{"formula": "a 5-layer stack of WS2 in AbA BcB AbA CaC AbA stacking", "case": "sites lettered from the bottom, anions in capitals", "xc": "HSE06 on r²SCAN+rVV10 geometries", "remark": "not checked against measurements", "energy of the conduction band bottom at K with the top-side vacuum level set to zero [eV]": -3.852, "fraction of the CBM state localized on layer 1 from the bottom [%]": 0.00, "fraction of the CBM state localized on layer 2 from the bottom [%]": 0.00, "fraction of the CBM state localized on layer 3 from the bottom [%]": 0.00, "fraction of the CBM state localized on layer 4 from the bottom [%]": 100, "fraction of the CBM state localized on layer 5 from the bottom [%]": 0.00}
{"formula": "gaseous Cu3(C5HF6N2)3 in the saturated vapor over solid Cu3(C5HF6N2)3 (C5HF6N2 has SMILES FC(F)(F)c1cc(C(F)(F)F)[n-]n1)", "case": "crystalline molecular solid, P-1 symmetry, primitive-cell Z = 2", "xc": "r²SCAN-D4//rev-vdW-DF2", "remark": "the same calculation in rev-vdW-DF2 missed its lab check on differences between like compounds; melting and decomposition are ignored; this method overstates metal-organics' vapor pressures, on average over tenfold; a very soft mode may overstate the entropy and pressure", "gas-phase mole fraction at the 1 Torr saturation temperature": 1}
{"formula": "gas-phase reaction B(CF3)Cl2 → B(CF3)Cl + Cl", "xc": "CCSD(T)//PBE0-D3(BJ)", "remark": "not checked against measurements", "enthalpy of bond dissociation at 298 K [kJ mol⁻¹]": 504.2}
{"formula": "fluorinated monoclinic ZrO2(-111), with 18.0 F per nm²", "case": "etch step HBr(g) → Br (on 1 Zr) + H (on 1 O) (HBr splitting its H-Br bond, starting over Zr and O), 1.33 nm² surface cell", "xc": "r²SCAN+rVV10", "remark": "the surface is metastable, as it has a lower form; charges from the smooth valence density", "Bader charge of the reacting O atom at the transition state [e]": -1.34, "Bader charge of the reacting Zr atom at the transition state [e]": 2.72, "Bader charge of the reacting Br atom at the transition state [e]": -0.47, "Bader charge of the reacting H atom at the transition state [e]": 0.60}
{"formula": "H2SO4-facilitated water attack on cluster-modeled SiO2 (Si(OSiH3)2(OH)-OSiH3) with Si-O bond rupture in an aqueous medium", "case": "explicit solvation by 3 extra waters, 1 molar etchant in preassociated form, associative channel", "xc": "ωB97M-V/C-PCM//B3LYP-D4", "remark": "this method missed its lab check; the change with temperature is unreliable", "common logarithm of the transition-state theory (TST) rate per bond per second with 1 molar pre-associated etchant at 80 °C": 0.5, "common logarithm of the transition-state theory (TST) rate per bond per second with 1 molar pre-associated etchant at 160 °C": 0.8}
{"formula": "aqueous [VOCl(OH)2(H2O)]⁻", "case": "trigonal bipyramidal, doublet", "xc": "B3LYP-D4/C-PCM with no outer waters", "harmonic frequency of the highest-energy normal mode [cm⁻¹]": 3812}
{"formula": "O + Cd system (two neutral atoms in free space)", "case": "lowest state found, E(AB) − E(A) − E(B)", "xc": "scalar-relativistic CCSD(T)", "remark": "not checked against measurements", "interatomic potential at 1.8 Å [eV]": -0.711, "interatomic potential at 2 Å [eV]": -0.801}
{"formula": "gas-phase dissociation Fe(CO)4(SMe2) → Fe(CO)3(SMe2) + CO", "xc": "PBE0-D3(BJ)//ωB97X-D3(BJ)", "remark": "not checked against measurements; the double hybrid and the other functionals disagree; a ground state's spin is unsure", "bond strength (BDE, 0 K) [eV]": 1.34}
{"formula": "the gas-phase insertion SiBr4 + SiH2 → SiH2BrSiBr3", "xc": "r²SCAN-D4//ωB97X-D3(BJ)", "heat of reaction ΔH at 298 K [kJ mol⁻¹]": -261.8}
{"formula": "gaseous Ir(NH3)", "case": "name: ammineiridium", "xc": "ωB97M-V//ωB97X-D3(BJ)", "spin multiplicity of the lowest electronic state": 2}
{"formula": "gaseous RhOCl2⁻", "case": "triplet, anion of: dichlorooxorhodium", "xc": "ωB97X-D3(BJ)", "Hirshfeld charge of the rhodium atom [e]": 0.28, "Hirshfeld charge of the oxygen atom [e]": -0.35, "Hirshfeld (stockholder) charge of each Cl atom [e]": -0.46, "Hirshfeld N_α − N_β for the Rh atom": 1.16, "Hirshfeld N_α − N_β for the O atom": 0.72, "integrated spin density on each Cl atom (Hirshfeld partitioning)": 0.06}
{"formula": "polar orthorhombic (Pca21) Hf0.5Zr0.5O2 with Cr on 12.5% of the cation sites and compensating vacancies on 3.12% of the O sites", "case": "σ = 0, single SQS configuration, Hf14Zr14Cr4O62", "xc": "r²SCAN+rVV10", "effective coordination number of Cr": 5.4, "mean interatomic distance from Cr to its bonded neighbors [Å]": 1.992, "effective coordination number of Hf": 6.5, "mean interatomic distance from Hf to its bonded neighbors [Å]": 2.118, "effective coordination number of Zr": 6.5, "mean interatomic distance from Zr to its bonded neighbors [Å]": 2.136}
{"formula": "trigonal NTa2", "sg": "P-31m, No. 162", "case": "bound O–vacancy pair, with the vacancy on the Ta site,", "xc": "PBEsol on rescaled r²SCAN geometries", "remark": "not checked against measurements", "log10 of the vacancy concentration per host atom required to trap 50% of the O at 100 °C": -21.0, "log10 of the vacancy concentration per host atom required to trap 50% of the O at 400 °C": -12.0, "log10 of the vacancy concentration per host atom required to trap 50% of the O at 800 °C": -7.8}
{"formula": "IrF3(OH) → IrF3 + OH (gas phase)", "xc": "CCSD(T)//ωB97X-D3(BJ)", "remark": "not checked against measurements", "bond strength (BDE, 0 K) [eV]": 3.22}
{"formula": "substitutional Ru on Si sites at the (112)[1-10] symmetric tilt grain boundary of C11b-MoSi2", "case": "0.82 nm² per solute atom", "xc": "r²SCAN", "remark": "not checked against measurements", "effect of solute on work of separation, per solute atom, Rice-Wang (positive = cohesion-enhancing, negative = embrittling), ground-state solute site on either fracture surface [eV]": 0.04, "work of separation with solute minus that without, per area (solute at the most stable site of either fracture surface) [J/m2]": 0.01, "E(solute at its most stable site on either fracture surface) − E(solute substituted in bulk MoSi2) [eV]": -2.65}
{"formula": "ZrB2/o-Hf0.5Zr0.5O2/ZrB2 stack in short circuit ((001)-oriented Pca2_1 film, B-terminated (0001) electrodes)", "case": "8 cation layers thick, ordered alloy, AlB2-type ZrB2 strained to match the film, abrupt interfaces, single domain, polarization relative to cubic fluorite", "xc": "r²SCAN+rVV10", "remark": "this method missed its lab check; includes any change in the interface's bonding", "ferroelectric modulation of the electron barrier height (polarisation away from minus towards the electrode) [eV]": -0.39, "switching-induced shift of the electron injection barrier, extrapolated to a thick film (P away from minus toward the electrode) [eV]": -0.34, "effective screening length [Å]": -0.027}